{"compound": "ZnBePo₂", "space_group": "#122", "method": "DFT-r2SCAN", "density ρ [g/cm³]": 7.23, "energy above the convex hull of competing phases [meV/atom]": 6, "energy of cohesion [eV atom⁻¹]": 2.62}
{"compound": "Al₁₆Zn₈Li₁₆Se₃₉", "space_group": "#1", "method": "r2SCAN+rVV10", "density ρ [g/cm³]": 3.81, "energy above the convex hull of competing phases [meV/atom]": 40, "energy of cohesion [eV atom⁻¹]": 3.71}
{"compound": "NaLiHfGeO5", "space_group": "P21", "method": "r2SCAN+rVV10", "density ρ [g/cm³]": 5.38, "energy of cohesion [eV atom⁻¹]": 5.69}
{"compound": "InNb₂Ta₇S₂", "space_group": "#123", "method": "DFT-r2SCAN", "density ρ [g/cm³]": 11.99, "energy of cohesion [eV atom⁻¹]": 6.76, "total density of states (TDOS) at E_F [per eV per atom]": 0.77}
{"compound": "SiC (carborundum)", "space_group": "#173", "method": "DFT-r2SCAN", "density ρ [g/cm³]": 3.18, "energy of cohesion [eV atom⁻¹]": 6.40, "measured": "SiC (4-layer polytype, P63mc): density = 3.2 g/cm³ (ceramic, sintered, mixed 4H/6H, powder with 1.69 wt% O); SiC (phase not stated): cohesive energy = 1227 kJ/mol (0 K)"}
{"compound": "ZnNi₉La₄CsGe₁₀", "space_group": "#119", "method": "DFT-r2SCAN", "density ρ [g/cm³]": 7.08, "energy above the convex hull of competing phases [meV/atom]": 50, "energy of cohesion [eV atom⁻¹]": 4.51, "total density of states (TDOS) at E_F [per eV per atom]": 0.73}
{"compound": "ReCoAlSi", "space_group": "F-43m", "method": "DFT-r2SCAN", "density ρ [g/cm³]": 10.22, "energy above the convex hull of competing phases [meV/atom]": 207, "energy of cohesion [eV atom⁻¹]": 5.38, "total density of states (TDOS) at E_F [per eV per atom]": 0.33}
{"compound": "Al₂In₂CuF₁₅", "space_group": "#2", "method": "r2SCAN+rVV10", "density ρ [g/cm³]": 4.50, "energy above the convex hull of competing phases [meV/atom]": 10, "energy of cohesion [eV atom⁻¹]": 4.54}